Calculated properties

We ran LDA on ordered Sc₀.₇₅Al₀.₂₅N (R3̄m, rhombohedral) and found that its average volume per atom is 10.2 Å³ per atom.